Task: estimate the harmonic transition-state theory on r2SCAN+rVV10//rev-vdW-DF2 result for the reaction CHCHCH* → C2H2* + CH* on Mo(110) (remark: the same calculation in rev-vdW-DF2 missed its lab check on barriers).
Answer: 200 °C forward rate constant, log10(k/s⁻¹) 11.5, 300 °C forward rate constant, log10(k/s⁻¹) 11.8, 400 °C forward rate constant, log10(k/s⁻¹) 11.9 and lg(k_rev/s⁻¹) at 300 °C, site-normalised, unit coverages -0.2

Task: estimate the harmonic transition-state theory on optB88-vdW//rev-vdW-DF2 result for SiClN(CH3)2(ads) → N(CH3)2(ads) + SiCl(ads) on Si-terminated t-MoSi2(112) (remark: the same calculation in rev-vdW-DF2 missed its lab check on barriers).
Answer: 200 °C forward rate constant, log10(k/s⁻¹) 11.0, 300 °C forward rate constant, log10(k/s⁻¹) 11.3 and 400 °C forward rate constant, log10(k/s⁻¹) 11.6

Q: What does harmonic transition-state theory on rev-vdW-DF2 give for scission of surface-bound CCHC into surface-bound CHC and a carbon adatom on Ni(111) (remark: this method missed its lab check on barriers)?
A: The 200 °C forward rate constant, log10(k/s⁻¹) is 0.3, the 300 °C forward rate constant, log10(k/s⁻¹) is 2.6, the 400 °C forward rate constant, log10(k/s⁻¹) is 4.2 and the lg(k_rev/s⁻¹) at 300 °C, site-normalised, unit coverages is 4.0.

Q: What does harmonic transition-state theory on RPBE//rev-vdW-DF2 give for CH2C(O)CHC(CH)O* dissociation to CH2C(O)CHC(C)O* + H* at the (0001) surface of cobalt?
A: The 200 °C forward rate constant, log10(k/s⁻¹) is 6.7, the 300 °C forward rate constant, log10(k/s⁻¹) is 7.9, the 400 °C forward rate constant, log10(k/s⁻¹) is 8.7 and the lg(k_rev/s⁻¹) at 300 °C, site-normalised, unit coverages is 8.5.

Task: estimate the harmonic transition-state theory on rev-vdW-DF2 result for the decomposition of chemisorbed or physisorbed Al(CH3)2F to surface-bound Al(CH3)2 and F on Al/Rh-terminated RhAl(110) (remark: this method missed its lab check on barriers).
Answer: 200 °C forward rate constant, log10(k/s⁻¹) 5.3, 300 °C forward rate constant, log10(k/s⁻¹) 6.9, 400 °C forward rate constant, log10(k/s⁻¹) 8.1, lg(k_rev/s⁻¹) at 300 °C, site-normalised, unit coverages 12.7 and log10 of the probability of reaction per surface impingement from the gas at 300 °C 0.0

Task: estimate the harmonic transition-state theory on optB88-vdW//rev-vdW-DF2 result for the reaction Ta(N(CH3)2)4(NH)* → Ta(N(CH3)2)4N* + H* on N-terminated ε-TaN(10-11) (remark: the same calculation in rev-vdW-DF2 missed its lab check on barriers).
Answer: 200 °C forward rate constant, log10(k/s⁻¹) 6.5, 300 °C forward rate constant, log10(k/s⁻¹) 7.6, 400 °C forward rate constant, log10(k/s⁻¹) 8.4 and lg(k_rev/s⁻¹) at 300 °C, site-normalised, unit coverages -1.5

Q: What does harmonic transition-state theory on r2SCAN+rVV10//rev-vdW-DF2 give for the reaction CH* → C* + H* on Si-terminated MnP-type RhSi(011) (axes b < a < c) (remark: the same calculation in rev-vdW-DF2 missed its lab check on barriers)?
A: The 200 °C forward rate constant, log10(k/s⁻¹) is -2.2, the 300 °C forward rate constant, log10(k/s⁻¹) is 0.5, the 400 °C forward rate constant, log10(k/s⁻¹) is 2.4 and the lg(k_rev/s⁻¹) at 300 °C, site-normalised, unit coverages is 5.8.

Task: estimate the harmonic transition-state theory on optB88-vdW//rev-vdW-DF2 result for the decomposition of chemisorbed or physisorbed CH2C to surface-bound CHC and H on Al/Sc-terminated Al3Sc(111) (remark: the same calculation in rev-vdW-DF2 missed its lab check on barriers).
Answer: 200 °C forward rate constant, log10(k/s⁻¹) 3.3, 300 °C forward rate constant, log10(k/s⁻¹) 5.0, 400 °C forward rate constant, log10(k/s⁻¹) 6.2 and lg(k_rev/s⁻¹) at 300 °C, site-normalised, unit coverages 5.9